First-principles data

Al2 Se6 Zn3 [R3, #146], Bi_Se defect (site 1 of 4), site fraction 1/24 / DSH (remark: doubtful: the k-mesh, or the interpolation on it, may be too coarse) / computed widest gap near the Fermi level 1.639 eV
ordered Mg0.5Zn0.5La2 [P4/mmm, #123], Sn_Mg defect, site fraction 1/4 / r2SCAN+D3(BJ)+SOC / density of states within about 0.4 eV of the Fermi level 1.150 states/eV per atom
Fe4 Ga1 Zn1 [C2/m, #12], (110) surface, slab thickness = 3.5 Å / LDA / density of states within about 0.2 eV of the Fermi level 1.103 states/eV per atom / spin polarisation near the Fermi level -54.44 % / largest spin moment on one atom 2.489 μB
K2 O5 S2 [P2_1/m, #11], v_O⁰ defect (site 1 of 3), 36-atom cell, chemical potentials of the pure elements / HSE06 (remark: doubtful: it includes the strain energy of another functional's geometry) / defect formation energy 2.78 eV
Al2 In2 N1 P3 [Pmm2, #25], As_P defect (site 1 of 2), site fraction 1/12 / vdW-DF3-opt2 / computed gap between filled and empty levels 0.106 eV
Ba2 O6 Ru1 Ti1 [P4/mmm, #123], Ti_Ru⁰ defect, 40-atom cell, chemical potentials of the pure elements / optB88-vdW (remark: doubtful: it includes the strain energy of another functional's geometry) / defect formation energy -6.78 eV
In2Ga2As3Sb [Pmm2], Ge substituting for Ga (next to 4 As), 1 in 8 / r2SCAN+SOC (remark: doubtful: the k-mesh, or the interpolation on it, may be too coarse) / substitution energy 1.21 eV
Pb2 Pt1 [I4/mcm, #140], (100) surface, slab thickness = 13.9 Å / r2SCAN / work function 3.66 eV
Li2ZnSnSe4 [Pc], S substituting for Se (site 2 of 4), 1 in 16 / HSE06 / lattice constant a 6.712 Å / lattice constant b 7.071 Å / lattice constant c 10.70 Å / mean distance from the doped site to its 4 nearest neighbours 2.428 Å / change in volume per atom -0.894 %
ZrW2O8, N substituting for O (1-fold site) in a sheet, 1 in 24 / HSE12s (remark: doubtful: the cell isn't fully relaxed) / computed widest gap near the Fermi level 2.328 eV / computed gap between filled and empty levels 2.328 eV / net spin moment of the cell 1 μB / largest spin moment on one atom 0.623 μB
GdTe2 [P4/nmm], (100) surface, 8.8 Å film / PBEsol+SOC / surface energy 0.54 J/m²
C1 Hf1 Zr1 [P3m1, #156] / rev-vdW-DF2 / density of states within about 0.4 eV of the Fermi level 0.790 states/eV per atom
Co1 Cu3 Ti4 [I4mm, #107], v_Ti⁰ defect (site 1 of 3), supercell of 32 atoms / r2SCAN+rVV10 / density of states within about 0.4 eV of the Fermi level 0.917 states/eV per atom
Cd3 Pb1 S1 Se3 [Cm, #8] / optB86b-vdW (remark: doubtful: it includes the strain energy of another functional's geometry) / energy of formation -0.51 eV per atom
Sn1 Ti3 [Pm-3n, #223], Sb_Sn defect, site fraction 1/8 / PBEsol / density of states within about 0.4 eV of the Fermi level 1.495 states/eV per atom
Pt1 Rh7 [Fm-3m, #225], Ag_Pt defect, site fraction 1/4 / PBEsol / density of states within about 0.4 eV of the Fermi level 1.399 states/eV per atom
Cd2 S2 Te1 Zn1 [Imm2, #44] / r2SCAN+D4+SOC / hole mass (harmonic mean over directions) 0.266 m_e
Ge2 O7 Sb2 [C2/m, #12] / evGW0@PBEsol / computed band gap 3.04 eV
Bi2 La1 Sb2 [Cmcm, #63], (001) surface, slab thickness = 4.7 Å / HLE17 / work function 4.17 eV
Ca4 Ir1 O6 [R-3c, #167], Rh_Ir defect, site fraction 1/4 / r2SCANh (remark: doubtful: the cell isn't fully relaxed) / computed widest gap near the Fermi level 2.798 eV / computed gap between filled and empty levels 0.207 eV / net spin moment of the cell 4 μB / largest spin moment on one atom 0.868 μB
Al12 Mn1 [Im-3, #204], In_Al defect, site fraction 1/24 / r2SCAN / density of states within about 0.4 eV of the Fermi level 0.288 states/eV per atom
Nb1 Pt1 Ru2 [P4/mmm, #123], Mo_Nb defect, site fraction 1/8 / PBEsol / substitution energy 0.89 eV
Ga4 In2 P5 Sb1 [Cm, #8], v_In⁰ defect (next to 4 P), 36-atom cell, chemical potentials of the pure elements / r2SCAN (remark: doubtful: it includes the strain energy of another functional's geometry) / defect formation energy 4.02 eV
CsGaSe2 [C2], P substituting for Se (6-fold site), 1 in 16 / PBEsol / computed widest gap near the Fermi level 1.851 eV / computed gap between filled and empty levels 0.505 eV
Cu1 Mn1 Se3 Sr1 [Cmcm, #63], Se_i⁰ defect, supercell of 36 atoms / PBEsol / density of states within about 0.4 eV of the Fermi level 0.327 states/eV per atom / spin polarisation near the Fermi level 68.07 % / net spin moment of the cell 24 μB / largest spin moment on one atom 3.880 μB
ordered K0.5Li0.5Br [Cmcm, #63] / r2SCAN / hole mass (harmonic mean over directions) 1.249 m_e
Li7 Nb1 O6 [R3, #146], Nb_i⁰ defect, 28-atom cell, chemical potentials of the pure elements / PET-OMat-S+D3(BJ) (machine-learned potential) / defect formation energy 2.77 eV
ordered Cd0.25Hg0.25Zn0.5Te [Cm, #8], (010) surface, slab thickness = 8.8 Å / HSE06 / computed smallest direct gap 2.222 eV
Au8 In1 Sn2 [C2/m, #12], (100) surface, slab thickness = 22.1 Å / PBEsol / work function 4.53 eV
I5 Na4 Tl1 [Immm, #71], (001) surface, slab thickness = 11.5 Å / WC / electron affinity 1.88 eV
Gd1 Os2 Si2 [I4/mmm, #139], Mo_Os defect, site fraction 1/10 / PBEsol+U / density of states within about 0.4 eV of the Fermi level 0.597 states/eV per atom / spin polarisation near the Fermi level -3.04 % / net spin moment of the cell 35.74 μB / largest spin moment on one atom 6.909 μB
alpha-magnesium sesquicarbide / GW (G0W0@r2SCAN) / computed widest gap near the Fermi level 2.966 eV / computed gap between filled and empty levels 2.966 eV